Simulation summary

gallium phosphide (F-43m), embedded four-layer slab with hexagonal stacking on (111), both interfaces combined by HSE06 on r2SCAN geometries (remark: not checked against measurements) => fault energy 81.8 mJ/m²
monoclinic HfO2 (P21/c), in-plane lattice fixed to the polar phase's (011) plane at -1% biaxial strain, most stable orientation of this phase by PBEsol (remark: not checked against measurements) => mean static permittivity (at fixed strain) 21.8, static permittivity normal to the film (at fixed strain, with its long axis at about 45° to the film's normal, its twofold axis in the film's plane and the normal within its acute angle) 18.5, mean optical permittivity 4.95, lowest principal static permittivity (at fixed strain) 16.1, middle principal static permittivity (at fixed strain) 22.5, highest principal static permittivity (at fixed strain) 26.8
Si-doped antipolar orthorhombic Pbca HfO2 with 18.8% of the cation sites occupied by Si, fully relaxed, single Hf26Si6O64 SQS by r2SCAN (remark: not checked against measurements; the monoclinic phase is strongly distorted) => energy relative to the monoclinic phase 103.3 meV per formula unit
beta-silicon nitride, Si-site P complexed with an O interstitial defect (P(Si)–O(i)), charge -1, Cs symmetry, local vibrational mode: the 2nd highest of 2 found about its light atoms, mostly of atoms other than the defect's P and O, in a phonon gap by HSE06 at r2SCAN's lattice (remark: its lab check passed, but had no case like this) => harmonic wavenumber 803 cm-1
low-density a-InGaZnO4 model with ρ = 5.53 g·cm⁻³, O atom (bonded to 1 In, 1 Ga and 1 Zn; 3.84 Å from the defect) at interstitial H (charge -1; as a hydroxyl; nearest metals Zn at 2.4 Å, Zn at 2.4 Å, Ga at 2.5 Å, In at 2.9 Å and Ga at 2.9 Å) by r2SCAN (remark: not checked against measurements; a learned potential made the glass; metals trap two of the electrons, and in HSE06 such forms are almost never as stable as charge +1; includes a lasting rearrangement of the glass; without the cell's charged background, about 0.2 eV higher per unit of positive charge; with the core hole its sign may differ) => initial-state O 1s binding-energy shift (relative to its element's mean in the defect-free film) 0.43 eV, initial-state O 1s binding-energy shift (relative to the same atom without the defect) 0.69 eV
bare Cu(111), ordered monolayer of the phosphonic acid C4H11O3P (R-PO(OH)2 → RPO3* + H2, R = butyl), 4.55 molecules per nm², 1 per cell by optB88-vdW on rev-vdW-DF2 geometries (remark: not checked against measurements) => reaction energy per molecule (from the uncoated surface and the gas, negative if favourable) -1.20 eV
monoclinic ZrO2 (P21/c), interstitial Pt by r2SCAN (remark: this charge state isn't settled) => Bader charge of the Pt atom (defect charge +4) 1.25 e
gas-phase dissociative ionization e⁻ + 4-CF3C6H4NH2 → C7H6F2N (SMILES Nc1ccc([C](F)F)cc1) + F⁺ + 2 e⁻, parent molecule: 4-(trifluoromethyl)aniline by ωB97M-V//ωB97X-D3(BJ) => thermochemical threshold energy at 0 K 22.58 eV